{"compound": "LiBC", "space_group": "P6₃/mmc, #194", "method": "a photodiode's simulation (drift-diffusion, with HSE06's gap and carriers and r²SCAN+rVV10's spectrum)", "remark": "for evenly absorbed light, since the calculation absorbs none", "photodiode f_3dB [GHz]": 47.72, "saturation photocurrent density [A/cm²]": 18716.3}
{"compound": "Ba3B2N4", "space_group": "P212121", "system": "wavelength: 355, thickness: 2000, diameter: 50, bias: 3, gap: HSE06, bands: semilocal, hole mobility: 3", "method": "a photodiode's simulation (drift-diffusion from r²SCAN and HSE06, with an input set by hand)", "remark": "with an input set by hand; for evenly absorbed light, since the calculation absorbs none", "photodiode f_3dB [GHz]": 0.30, "saturation photocurrent density [A/cm²]": 104.3}
{"compound": "GeTe₂", "space_group": "I4̄2d, #122", "method": "a photodiode's simulation (drift-diffusion, with HSE06's gap and carriers and r²SCAN+rVV10's spectrum)", "photodiode f_3dB [GHz]": 12.90, "bandwidth-efficiency product [GHz]": 0.0072, "saturation photocurrent density [A/cm²]": 4869.2, "QE at 940 nm [%]": 0.00}
{"compound": "orthorhombic ZnSiN2", "space_group": "Pna21", "system": "wavelength: 248, thickness: 2000, diameter: 80, bias: 5, gap: HSE06, bands: semilocal, electron mobility: 10000", "method": "a photodiode's simulation (drift-diffusion from r²SCAN and HSE06, with an input set by hand)", "remark": "with an input set by hand; for evenly absorbed light, since the calculation absorbs none", "photodiode f_3dB [GHz]": 4.56, "saturation photocurrent density [A/cm²]": 708.3}
{"compound": "α-Bi₄(P₂Se₆)₃", "method": "a photodiode's simulation (drift-diffusion, with HSE06's gap and AMSET on r²SCAN's bands)", "photodiode f_3dB [GHz]": 0.15, "bandwidth-efficiency product [GHz]": 0.15, "saturation photocurrent density [A/cm²]": 20.8, "QE at 355 nm [%]": 100}
{"compound": "CuZn₂AlSe₄", "space_group": "I4̄2m, #121", "method": "a photodiode's simulation (drift-diffusion, with HSE06's gap and AMSET on r²SCAN's bands)", "photodiode f_3dB [GHz]": 14.77, "bandwidth-efficiency product [GHz]": 14.77, "saturation photocurrent density [A/cm²]": 718.3, "QE at 355 nm [%]": 100}
{"compound": "BaMgTe₂O₇", "space_group": "Ama2, #40", "method": "a photodiode's simulation (drift-diffusion, with HSE06's gap and AMSET on r²SCAN's bands)", "photodiode f_3dB [GHz]": 1.52, "bandwidth-efficiency product [GHz]": 1.52, "saturation photocurrent density [A/cm²]": 218.5, "QE at 213 nm [%]": 100}
{"compound": "Cs₂Na₂B₁₀O₁₇", "space_group": "C2/c, #15", "method": "a photodiode's simulation (drift-diffusion, with HSE06's gap and AMSET on r²SCAN's bands)", "remark": "for evenly absorbed light, since the calculation absorbs none", "photodiode f_3dB [GHz]": 0.08, "saturation photocurrent density [A/cm²]": 14.7}